crystal	symmetry	theory	net magnetic moment μ [μ_B/atom]
CsAgZrSe$_3$	#63	r²SCAN+rVV10	0.00
Cs$_2$LiLuBr$_6$	#225	r²SCAN+rVV10	0.00
MgAg$_2$Sn	#225	r2SCAN	0.00
NbSeBr$_3$	#176	r²SCAN+D4	0.00